Q: What does r²SCAN+rVV10 give for tetragonal Sb1 Sr2 (space group I4/mmm, #139)?
A: The heat of formation is -1.1 eV/atom.

Q: What does DFT-r2SCAN give for monoclinic C1 N1 Th1 (space group C2/m, #12)?
A: The heat of formation is -1.1 eV/atom.

Q: What does DFT-r2SCAN give for orthorhombic O4 Sc2 Y1 (space group Pnma, #62)?
A: The cell volume per atom is 12 Å³/atom.

Q: What does r²SCAN+rVV10 give for hexagonal Se1 Tl2 (space group P6$_3$/mmc, #194)?
A: The energy of exfoliation is 21.0 meV/Å^2 and the exfoliation energy without dispersion correction is 5.9 meV/Å^2.

Task: estimate the DFT-r2SCAN result for triclinic Bi11 Eu1 F1 O29 S6 (space group P1, #1).
Answer: density 7.53 g/cc, energy relative to competing phases 106 meV/atom and E$_{coh}$ per atom 4.12 eV/atom

Q: What does r²SCAN+U give for cubic Ag2 O7 Ru2 (space group Fd$\bar{3}$m, #227)?
A: The shear modulus μ is 90 GPa and the elastic modulus is 229 GPa.

Task: estimate the the study of a defect (r²SCAN+rVV10, against HSE06's band edges) result for H$_{i}$ in monoclinic Na3 O1 Sb1 (space group Cm, #8).
Answer: ΔE$_f$ of the defect at midgap under optimal growth conditions for its formation 0.94 eV

Task: estimate the DFT-r2SCAN result for monoclinic Ba1 C2 Hf8 N8 (space group P2/m, #10).
Answer: heat of formation -1.7 eV/atom

Q: What does DFT-r2SCAN give for the orthorhombic B1 Pd39 Sc7 Si1 Sn8(010) surface (space group Imm2, #44)?
A: The electron work function is 4.7 eV.

Q: What does the study of adsorption in BEEF-vdW (on RPBE's structures) give for the orthorhombic Al1 Nd1 Ni1(101) surface (space group Pnma, #62)?
A: The σ$_{BEEF}$-vdW(ΔE$_{ads}$(N)) is 0.34 eV.

Q: What does DFT-r2SCAN give for monoclinic S14 Ti3 Tl4 (space group C2/c, #15)?
A: The high-frequency dielectric constant ε$_∞$ (r2SCAN) is 7.79.

Q: What does DFT-r2SCAN give for hexagonal H6 Rb2 Si1 Zn1 (space group P6$_3$mc, #186)?
A: The calculated bandgap energy is 3.7 eV.